Simulation summary

## CdMg3Te4 (Cm)
LDA results
remark: doubtful: it includes the strain energy of another functional's geometry
formation energy: -0.71 eV per atom

## Ga2Al5As7 (#5), ordered, space group C2, 48% unlike pairs
GFN1-xTB (tight binding) results
lowest optical phonon at the zone centre (negative if imaginary): 65.84 cm⁻¹

## Ba2AuSbSe4 (#47)
PBEsol results
density of states within about 0.2 eV of the Fermi level: 0.200 states/eV per atom

## In2SeS (R3m), at 4 GPa
HSE06@PBE results
computed band gap: 1.20 eV

## HfZrBi2Br2, sheet, +1% biaxial strain in its plane
WC results
density of states within about 0.2 eV of the Fermi level: 0.510 states/eV per atom

## W2MoO9 (#164), biaxial ε∥ = +1%, (0001) plane
PET-OMat-S (machine-learned potential) results
volume: 14.3 Å³ per atom

## Ti4PdPt3Sn4 (#215), +2.25% shear, axes [110] and [001]
HSE06 results
computed band gap: 1.03 eV

## Mo3S4Se2, free-standing 2D crystal
Stillinger-Weber (force field) results
remark: without LO-TO splitting
highest zone-center phonon frequency: 496 cm⁻¹

## CoRhAsBi (#156)
LDA results
density of states within about 0.2 eV of the Fermi level: 0.721 states/eV per atom
mean Fermi velocity: 4.367 10⁵ m/s

## CoRu (#194)
PBEsol results
formation energy: 0.19 eV per atom

## BiAlPAs (#160)
PBEsol results
computed band gap: 0.00 eV

## BSb, free-standing 2D crystal
PBE results
remark: without LO-TO splitting
highest zone-center phonon frequency: 707 cm⁻¹

## ordered GaTe0.25Se0.75 (#156), under uniaxial strain of +0.75% in the [1-100] direction
PBE+D3(BJ) results
hole mass (harmonic mean over directions): 0.137 m_e
energy relative to the unstrained cell: 0.307 meV/atom
uniaxial stress, positive in tension: 0.579 GPa

## rock-salt TiC (Fm-3m)
PET-MAD-S 1.6 (machine-learned potential) results
longitudinal speed of sound in a polycrystal: 9.994 km/s
transverse speed of sound in a polycrystal: 6.053 km/s
elastic Debye temperature: 916.9 K
measured: longitudinal speed of sound 10.12 km/s (ceramic, ultrasonic pulse-echo), transverse speed of sound 6.1 km/s (ceramic, 96% dense, pulse-echo ultrasonic), Debye temperature 860 K (calorimetric)

## Mg6WSeO12 (#148)
PET-OMAD-S (machine-learned potential) results
volume: 10.5 Å³ per atom

## HfTi2TaN4 (P2/m)
PET-OMat-S (machine-learned potential) results
bulk modulus: 269 GPa

## MnNi2Cl6, free-standing 2D crystal
PBEsol results
electron affinity: 5.46 eV

## Si3CGe2 (#156), biaxial ε∥ = -3%, (0001) plane
SevenNet-0 (machine-learned potential) results
volume: 16.6 Å³ per atom

## Ti8CN3 (#21)
PW91 results
density of states within about 0.4 eV of the Fermi level: 0.516 states/eV per atom

## Na2GeO3 (#36), +3% biaxial strain in (001), no Poisson relaxation
GLLB-SC results
remark: doubtful
hole mass (harmonic mean over directions): 4.229 m_e

## MnBiO4 (#63)
LDA results
density of states within about 0.4 eV of the Fermi level: 0.461 states/eV per atom

## WTaTe4 (#164)
rVV10 results
density of states within about 0.4 eV of the Fermi level: 0.435 states/eV per atom
shear modulus (Hill average): 23.93 GPa
Young's modulus (Hill average): 59.64 GPa
elastic constant C11: 107.9 GPa
elastic constant C12: 31.32 GPa
elastic constant C13: 13.51 GPa

## Ba2PbSnO6 (#225)
PBE0 results
computed smallest direct gap: 1.050 eV

## Al3B5As8 (#8), biaxial ε∥ = +1%, (010) plane
r2SCAN+D4 results
density of states within about 0.4 eV of the Fermi level: 0.080 states/eV per atom